crystal; symmetry; case; theory; remark; result
CsRhSe2; R3m; neutral Cu interstitial, 28-atom cell, from the pure elements; r²SCAN; -; formation energy 1.84 eV
Co2Hf3Rh; P4/mmm; Co-site Fe (Fe_Co), 1 of 8 replaced; r²SCAN; doubtful; "net spin moment of the cell 9.239 μB; largest spin moment on one atom 1.433 μB"
Au3Co4NaO8; Imm2; -; HSE; -; volume 10.9 Å³ per atom
Al3Ge2NbO14Sr3; P321; -; MS-B86bl; -; volume 13.6 Å³ per atom